{"compound": "amorphous phase of In-Ga-Zn-O with 1:4:1 cation stoichiometry", "system": "O atom (bonded to 2 Ga and 1 Zn; 3.52 Å from the defect) at interstitial H (charge +1; as a hydroxyl; nearest metals Ga at 2.5 Å, Ga at 2.5 Å, Ga at 2.7 Å, Ga at 2.7 Å and Ga at 2.8 Å)", "method": "HSE06 on r2SCAN geometries", "remark": "such values missed their lab check; a learned potential made the glass", "¹⁷O quadrupole coupling C_Q (eQV_zz/h) [MHz]": 5.73}